Calculated properties

Task: estimate the HSE06 result for the O self-interstitial complexed with the O self-interstitial in monoclinic Ga₂O₃ (charge +1, spin 1/2, about C1 symmetry, nucleus: O with 1 O at 1.43 Å and 1 Ga at 1.86 Å, part of the defect, 2.53 Å from the atom with the most spin) (remark: this charge is never the stable one).
Answer: smallest-magnitude principal value of the ¹⁷O hyperfine tensor 1.32 MHz, ¹⁷O HFC principal value Aii (second largest in magnitude) 1.46 MHz, oxygen-17 hyperfine interaction tensor eigenvalue farthest from zero -3.78 MHz and core-polarization contribution to the ¹⁷O isotropic hyperfine coupling constant 1.04 MHz

Task: estimate the HSE06 result for a vacancy on the O sublattice in theta-Al₂O₃ (charge -1, spin 1/2, on the O site with 3 Al at a mean 1.79 Å, about Cs symmetry, nucleus: O with 4 Al at 1.80 to 2.00 Å, 1.96 Å from the atom with the most spin).
Answer: smallest-magnitude principal value of the ¹⁷O hyperfine tensor -3.49 MHz, ¹⁷O HFC principal value Aii (second largest in magnitude) -3.49 MHz, oxygen-17 hyperfine interaction tensor eigenvalue farthest from zero -4.45 MHz and core-polarization contribution to the ¹⁷O isotropic hyperfine coupling constant 0.01 MHz

Task: estimate the HSE06 result for the O self-interstitial complexed with the O self-interstitial in quartz (SiO₂) (P3₂21) (charge 0, spin 1, about C1 symmetry, nucleus: O with 2 Si at 1.62 to 1.63 Å, 3.48 Å from the atom with the most spin).
Answer: smallest-magnitude principal value of the ¹⁷O hyperfine tensor -0.51 MHz, ¹⁷O HFC principal value Aii (second largest in magnitude) -0.66 MHz, oxygen-17 hyperfine interaction tensor eigenvalue farthest from zero -4.74 MHz and core-polarization contribution to the ¹⁷O isotropic hyperfine coupling constant 0.87 MHz

Task: estimate the HSE06 result for a Mg-for-Hf substitution complexed with a vacancy on the O sublattice in m-HfO₂ (charge -1, spin 1/2, on the O site with 3 Hf at a mean 2.08 Å, about C1 symmetry, nucleus: O with 3 Hf at 2.08 to 2.21 Å and 1 Mg at 2.33 Å, 4.43 Å from the atom with the most spin).
Answer: smallest-magnitude principal value of the ¹⁷O hyperfine tensor -9.94 MHz, ¹⁷O HFC principal value Aii (second largest in magnitude) -10.2 MHz, oxygen-17 hyperfine interaction tensor eigenvalue farthest from zero -22.2 MHz and core-polarization contribution to the ¹⁷O isotropic hyperfine coupling constant 2.75 MHz

Q: What does HSE06 give for a Sn-for-In substitution complexed with antisite Zn on the Ga sublattice in monoclinic indium gallium zinc oxide InGaZnO₄ (P2/m) (Ga and Zn ordered in rows, charge +1, spin 1/2, on the In site with 6 O at a mean 2.19 Å, about Cs symmetry, nucleus: O with 1 Ga at 1.94 Å and 2 Zn at 2.06 to 2.07 Å, with the most spin)?
A: The smallest-magnitude principal value of the ¹⁷O hyperfine tensor is 67.2 MHz, the ¹⁷O HFC principal value Aii (second largest in magnitude) is 67.5 MHz, the oxygen-17 hyperfine interaction tensor eigenvalue farthest from zero is -295 MHz and the core-polarization contribution to the ¹⁷O isotropic hyperfine coupling constant is 104 MHz.

Q: What does HSE06 give for a Sb-for-Zr substitution in baddeleyite (ZrO₂) (charge 0, spin 1/2, about C1 symmetry, nucleus: O with 3 Zr at 2.15 to 2.27 Å and 1 Sb at 2.28 Å, 2.28 Å from the atom with the most spin) (remark: this charge is never the stable one)?
A: The smallest-magnitude principal value of the ¹⁷O hyperfine tensor is -36.6 MHz, the ¹⁷O HFC principal value Aii (second largest in magnitude) is -36.8 MHz, the oxygen-17 hyperfine interaction tensor eigenvalue farthest from zero is -63.7 MHz and the core-polarization contribution to the ¹⁷O isotropic hyperfine coupling constant is 6.75 MHz.

Q: What does HSE06 give for a F-for-O substitution complexed with H in an interstitial position in monoclinic hafnium zirconium oxide HfZrO₄ (Pc) (polar orthorhombic phase, Hf and Zr in alternate (001) planes, charge +1, spin 1/2, on the O site with 1 Hf and 2 Zr at a mean 2.11 Å, about C1 symmetry, nucleus: O with 2 Hf at 2.14 to 2.18 Å and 2 Zr at 2.14 to 2.18 Å, 2.18 Å from the atom with the most spin) (remark: this charge is never the stable one)?
A: The smallest-magnitude principal value of the ¹⁷O hyperfine tensor is 2.98 MHz, the ¹⁷O HFC principal value Aii (second largest in magnitude) is 4.31 MHz, the oxygen-17 hyperfine interaction tensor eigenvalue farthest from zero is -16.6 MHz and the core-polarization contribution to the ¹⁷O isotropic hyperfine coupling constant is 3.90 MHz.